First-principles data

r²SCAN predicts that an O atom (bonded to 2 Ga and 1 Zn; 2.82 Å from the defect) at an O vacancy holding one H (charge +1; as H on metal; the missing O was bonded to 2 In, 1 Ga and 1 Zn; nearest metals Ga at 1.8 Å, Zn at 2.1 Å, In at 2.2 Å, In at 2.5 Å and In at 3.4 Å) in In-Ga-Zn oxide (amorphous, 3:2:1 metal atomic ratio) (remark: not checked against measurements; a learned potential made the glass; without the cell's charged background, about 0.2 eV higher per unit of positive charge; with the core hole its sign may differ) has an initial-state O 1s binding-energy shift (relative to its element's mean in the defect-free film) of 0.26 eV and an initial-state O 1s binding-energy shift (relative to the same atom without the defect) of -0.04 eV.
optB88-vdW//rev-vdW-DF2 predicts that the dissociation of adsorbed Ta(CH3O)4(NH2) to adsorbed Ta(CH3O)4 and NH2 on N-terminated ε-TaN(10-11) (remark: the same calculation in rev-vdW-DF2 missed its lab check; a bond is so stretched that an adsorbate may be little more than its pieces) has an activation barrier from the adsorbed reactant of 0.63 eV.
G0W0@ωB97X-D3(BJ)//ωB97X-D3(BJ) predicts that gaseous ZrHCl (name: chlorohydridozirconium) (remark: not checked against measurements) has a binding energy of occupied level 7 (counted from the highest, with levels of like energy grouped) of 36.6 eV and a binding energy of occupied level 8 (counted from the highest, with levels of like energy grouped) of 37.8 eV.
ωB97M-V/C-PCM//B3LYP-D4 gives the aqueous oxidation of the Si-H bond of SiH2(NH2)-H (a cluster model of hydrogen-rich nitride or polysilazane) by HO2⁻ (3 further explicit waters, etchant at 1 mol/L, multistep oxidation) (remark: this method missed its lab check; the change with temperature is unreliable; probably overstates the barrier, as another protonated group would leave first; probably too high, as this functional overestimates saddles with a long O-O bond) a log10 of the Eyring rate per bond in s⁻¹ (80 °C, 1 mol/L of etchant) of 2.6.
harmonic transition-state theory on r2SCAN+rVV10//rev-vdW-DF2 predicts that the reaction Cu(acac)2* → Cu(acac)* + acac* on Al-terminated θ-CuAl2(001) precovered with 1.6 CH3CH(CH2)CH3 per nm² (1.83 nm² cell, acac: acetylacetonate) (remark: the same calculation in rev-vdW-DF2 missed its lab check on clean surfaces' barriers; the surface itself rearranges; a bond is so stretched that an adsorbate may be little more than its pieces; the layer rearranges into a lower form than its reference; an adsorbed state may be short-lived; it may split as it lands; counts from the reactant's rearranged layer; may be too fast, as any rise to the separated fragments isn't counted) has a log10 of the forward rate constant in s⁻¹ (200 °C) of 12.1, a log10 of the forward rate constant in s⁻¹ (300 °C) of 12.2 and a log10 of the forward rate constant in s⁻¹ (400 °C) of 12.2.
r2SCAN on HSE06 geometries predicts that the Hf_Al-Sc_Al complex in wurtzite aluminum nitride (charge 0, spin 1/2, about C1 symmetry, nucleus: N with 2 Al at 1.83 to 1.85 Å, 1 Hf at 2.02 Å and 1 Sc at 2.07 Å, 2.07 Å from the atom with the most spin) (remark: in a test radical the isotropic part was over 25% off the all-electron value) has an isotropic ¹⁴N hyperfine coupling a of 2.19 MHz and an axial ¹⁴N hyperfine coupling b (A∥ = a + 2b) of 1.81 MHz.
HSE06 on r2SCAN geometries predicts that antimony interstitial in amorphous AlN (E_F = E_CBM − E_g/2) (remark: not checked against measurements; a learned potential made the glass) has a most stable charge state of 1 e.
r2SCAN+rVV10 gives Ca-substituted wurtzite ZnS (8.33% cation-site substitution) (zero stress, one Zn44Ca4S48 special quasirandom structure (SQS)) (remark: not checked against measurements) an electromechanical coupling kt² of 3.9 %.
HSE predicts that the Ge_Si-O_C complex in 4H-silicon carbide (4H polytype, charge +1, spin 1/2, on the hexagonal site of C and the quasi-cubic site of Si, about Cs symmetry, nucleus: C with 4 Si at 1.87 to 1.89 Å, 4.64 Å from the atom with the most spin) has a principal ¹³C hyperfine value (smallest in size) of 15.7 MHz, a principal ¹³C hyperfine value (middle in size) of 15.8 MHz, a principal ¹³C hyperfine value (largest in size) of 20.7 MHz and a core-polarization part of the isotropic ¹³C hyperfine coupling of -1.39 MHz.
r2SCAN ΔSCF gives a Mo atom (bonded to 1 C at 1.96 Å, 1 O at 2.22 Å and 6 Mo at 2.58 to 3.31 Å; bonded to the added C; in the electrode's outer plane) at interstitial C (0.3 Å outside the electrode's outer plane) in a stack of amorphous SiO2 film with Mo(110) top and bottom electrodes and 1.8 × 10¹⁴ cm⁻² of extra oxygen (remark: atoms' shifts narrowly missed their lab check; one small model of the interface; the stack has a lower, rebuilt form) a core-level Mo 3d binding-energy shift (relative to the same atom without the defect) of 0.28 eV.
HSE predicts that O on P's site next to Zn on Ga's site in zinc-blende GaP in F-43m (in its lowest form at each charge) (remark: not checked against measurements) has a lowest principal value of the elastic dipole (positive if it expands the crystal) (charge 0) of -9.3 eV, a middle principal value of the elastic dipole (positive if it expands the crystal) (charge 0) of -9.3 eV and a highest principal value of the elastic dipole (positive if it expands the crystal) (charge 0) of -1.2 eV.
TASK on r2SCAN geometries predicts that InN (P63mc) with C on 6.25% of the In sites (2.0×10²¹ cm⁻³) (periodic array of neutral dopants, at the undoped r2SCAN lattice, site symmetry m, no spin-orbit coupling) (remark: not checked against measurements; the host is distorted throughout the cell; one dopant per cell can't show mixed charge states) has a number of free electrons per dopant of 1.
r2SCAN+rVV10//rev-vdW-DF2 predicts that the reaction Sc(MeCp)3(g) + Si2Cl6(g) → ScSi(s) + 1/2 MeCpH(g) + 5/2 cyclo[C(CH2)CHCHCHCH](g) + SiCl4(g) + 2 HCl(g) (MeCpH: 1-methylcyclopentadiene) (remark: this method missed its lab check, putting depositions too far uphill) has an electronic reaction energy of 6.94 eV, a reaction free energy with each gas at 1 bar (200 °C) of 3.74 eV, a reaction free energy with each gas at 1 bar (300 °C) of 3.16 eV and a reaction free energy with each gas at 1 bar (400 °C) of 2.59 eV.
LAK on r2SCAN geometries gives an O atom (bonded to 1 In and 2 Ga; 3.34 Å from the defect) at an O vacancy holding one H (charge +1; as H on metal; the missing O was bonded to 1 In and 3 Ga; nearest metals Ga at 1.9 Å, Ga at 1.9 Å, Ga at 2.4 Å, In at 2.7 Å and Ga at 3.2 Å) in amorphous oxide of In and Ga in the atomic ratio 1:2 (remark: such values missed their lab check; a learned potential made the glass) a quadrupole coupling C_Q of ¹⁷O of 4.59 MHz.
HSE06 on r2SCAN geometries gives an O atom (bonded to 2 In and 1 Ga; 3.28 Å from the defect) at an O vacancy (charge 0; the missing O was bonded to 4 In; nearest metals In at 1.6 Å, In at 2.2 Å, In at 2.2 Å, In at 2.6 Å and In at 3.6 Å) in amorphous oxide of In and Ga in the atomic ratio 2:1 (remark: such values missed their lab check; a learned potential made the glass; the sign means little, as η is near 1) a quadrupole coupling C_Q of ¹⁷O of -4.12 MHz.
rev-vdW-DF2 gives the SnS2(1L)/Al2Se3(1L) stack (polar Al2Se3, α-In2Se3 prototype) (1×1-on-1×1 interface, polar layer strained to the common lattice, its dipole oriented away from the SnS2 adjoining its hexacoordinate side) (remark: not checked against measurements) a valence band maximum relative to the vacuum above of -6.533 eV and a conduction band minimum relative to the vacuum above of -5.456 eV.